MgSrSi2O6 (C2/c); r2SCAN + SOC; valence spin splitting: 0.00 meV; valence spin splitting coefficient α: 0.00 eV Å; conduction spin splitting: 0.00 meV; conduction spin splitting coefficient α: 0.00 eV Å